Calculated properties

pristine Ru(0001) slab, band of the Ru-S stretch of S bonded to C and three Ru (the lower in wavenumber of 2 such; one mode per cell) at the reacting site after the step EtSH → SEt* + H* (EtSH dissociates at a bond to H), A_cell = 1.0 nm² / GGA-PBEsol (remark: such values missed their lab check in r2SCAN+rVV10; the product may have lower forms) / harmonic frequency: 317 cm⁻¹
β-trisilicon tetranitride, pair made of carbon substituting for silicon and carbon substituting for silicon (CSi–CSi), charge -4, C1 but nearly Cs symmetry, local vibrational mode: the highest of 5 found about its light atoms, an asymmetric N-C-C stretch / HSE06 at r2SCAN's lattice (remark: the structure may be metastable in r2SCAN; further local modes may be missing) / harmonic vibrational frequency: 2276 cm⁻¹
electron-impact ion-pair formation from gas-phase ZnCl(OH) yielding ZnCl⁺ and OH⁻ / ωB97M-V//ωB97X-D3(BJ) (remark: not checked against measurements) / thermochemical threshold Eth(0 K): 11.29 eV
aqueous species Mn(HO₂)(H₂O)₅⁺, octahedral, sextet, ligand bound by 1 O, protonated at O; ligand, in any protonation state: peroxide / B3LYP-D4/C-PCM with 12 explicit outer waters / average Mn–O(ligand) bond length: 2.140 Å / mean manganese–oxygen distance for inner-sphere water ligands: 2.244 Å / number of solute–H···OH₂ hydrogen bonds to the outer waters: 10 / number of hydrogen bonds accepted from outer-sphere water molecules: 6